Simulation summary

Calculations on the orthorhombic Co3Pt3Ni2 (100) surface (space group No. 71) (7.3 Å film) with HSE yield a vacuum work function of 4.6 eV.
Calculations on the tetragonal BaAu2Ga2 (100) surface (space group No. 139) (6.8 Å film) with GGA-PBEsol yield a vacuum work function of 3.4 eV.
Calculations on the tetragonal Sc2AgGa (110) surface (space group No. 123) (4.7 Å film) with r²SCAN yield a vacuum work function of 3.8 eV.
With GGA-PBEsol, we obtain for the (10-10) surface of Mg2HfPt3 (space group P-3m1) (7.9 Å film) a vacuum work function of 3.9 eV.
Calculations on the monoclinic CoNiCu4 (010) surface (space group No. 8) (4.9 Å film) with r²SCAN yield a vacuum work function of 4.4 eV.
With r²SCAN, we obtain for the orthorhombic CaIrIn4 (001) surface (space group No. 51) (22.3 Å film) a vacuum work function of 3.5 eV.
Calculations on the (001) facet of orthorhombic ScGe2 (scandium digermanide) (space group No. 63) (7.6 Å film) with r²SCAN yield a vacuum work function of 4.2 eV.
With HSE, we obtain for a (110)-oriented film of YAlSi (about 7 Å thick (on the ordered crystal's own axes)) a vacuum work function of 3.9 eV.
Calculations on the (11-20) surface of Y4PtZn2Al (space group R-3m) (7.5 Å film) with GGA-PBEsol yield a vacuum work function of 3.6 eV.
Calculations on the tetragonal LiPdH (110) surface (space group No. 123) (9.7 Å film) with HSE yield a vacuum work function of 3.0 eV.
Calculations on the tetragonal SrLa2Sn2 (100) surface (space group No. 127) (4.5 Å film) with LDA yield a vacuum work function of 2.8 eV.
With vdW-DF3-opt1, we obtain for the (110) surface of Ti3AuAl2 (space group P4/mmm) (6.0 Å film) a vacuum work function of 4.3 eV.
Calculations on a (001) film of MoCoGe (about 14 Å thick (on the ordered crystal's own axes)) with HSE yield a vacuum work function of 4.4 eV.
With v2-sregTM, we obtain for a (101)-oriented film of CuGa2Te4 (about 10 Å thick (on the ordered crystal's own axes), with Se for the outermost Te) a vacuum work function of 5.5 eV.
With HSE, we obtain for the orthorhombic MnFe3Co2 (100) surface (space group No. 65) (7.9 Å film) a vacuum work function of 4.3 eV.
With GGA-PBEsol, we obtain for a (110)-oriented film of CeAl (about 9 Å thick, with Y for the outermost Ce) a vacuum work function of 3.2 eV.